Task: estimate the LAK on r²SCAN geometries result for an O atom (bonded to 1 In, 1 Ga and 1 Zn; 3.24 Å from the defect) at an O vacancy holding one H (charge +1; as H on metal; the missing O was bonded to 1 In, 2 Ga and 1 Zn; nearest metals Ga at 1.8 Å, In at 2.0 Å, Ga at 2.6 Å, Zn at 3.1 Å and Ga at 3.2 Å) in amorphous In-Ga-Zn oxide (In:Ga:Zn = 3:2:1) (remark: such values missed their lab check; a learned potential made the glass; the sign means little, as η is near 1).
Answer: C_Q (e²qQ/h) of ¹⁷O 4.14 MHz

Task: estimate the HISS result for V_O near the HfO₂/InP(001) interface (In-terminated InP) (3.3 Å into the amorphous HfO2 from interface 1, the upper cation-terminated (001) face of InP against HfO2, at a site bonded to 4 Hf) (remark: one site in one model; shallow levels aren't counted; a lower structure may be missing).
Answer: lowest-energy charge state over the entire InP bandgap 2 e

Q: What does DFT (PBEsol) give for the band of the O-H stretch of hydrogen-bonded OH bonded to Si (the highest in wavenumber of 3 such; one mode per cell) at the reacting site after the step O-H* + SiMe3(OEt) → O-SiMe2(OEt)* + CH4 on amorphous SiO₂ surface model (OH coverage = 4.1 nm⁻²) (1.5 nm² cell) (remark: not checked against measurements; one small patch, and a learned potential made the glass; the product may have lower forms; rough, from few k-points)?
A: The IIR per cell (in-plane, x + y) is 790 km/mol.

Q: What does RPBE on r²SCAN geometries give for a sodium interstitial defect in Mo₃Si (trimolybdenum silicide) [Pm-3n, no. 223] (remark: not checked against measurements)?
A: The solution energy of Na relative to bulk Na is 9.44 eV.

Q: What does finite-field PBEsol give for those unreacted Si-H bonds that were held in place (7 per cell) around the step Si-H* + HfCl4 → Si-HfCl3* + HCl on 4H-SiC(0001) slab with one H adsorbed on every first-layer Si atom (1.0 nm² cell) (remark: not checked against measurements; each bond is taken as a local mode)?
A: The total integrated IR intensity of their stretching bands before the step (out-of-plane polarization) is 87 km/mol.

Task: estimate the PBEsol on HSE06 geometries result for the complex formed by a lanthanum atom occupying a hafnium lattice site and a copper interstitial defect in baddeleyite-type hafnium dioxide (charge -1, spin 1/2, about C1 symmetry, nucleus: Hf with 7 O at 2.10 to 2.26 Å and 1 Cu at 2.69 Å, 2.69 Å from the atom with the most spin) (remark: this charge is never the stable one).
Answer: ∫(ρ↑ − ρ↓) dV over the atom's Voronoi cell 0.087 electrons

Q: What does PBEsol on HSE06 geometries give for a tungsten atom occupying a gallium lattice site in monoclinic gallia (charge +1, spin 1, on the Ga site with 6 O at a mean 2.00 Å, about C1 symmetry, nucleus: Ga with 4 O at 1.83 to 1.85 Å, 3.38 Å from the atom with the most spin) (remark: the isotropic part lacks core polarization)?
A: The isotropic hyperfine parameter a(⁶⁹Ga) is 55.3 MHz and the anisotropic part (A∥ − a_iso)/2 of the ⁶⁹Ga hyperfine interaction is 1.54 MHz.

Task: estimate the hybrid DFT (HSE06) result for a-HfO₂/a-In₂O₃ interface with a nearby oxygen vacancy (5.0 Å into the amorphous In2O3 from interface 1, at a site bonded to 4 In, Fermi level at the VBM of amorphous In2O3, against O2 molecules) (remark: one site in one model; not checked against measurements).
Answer: formation energy for a defect charge of 0 2.90 eV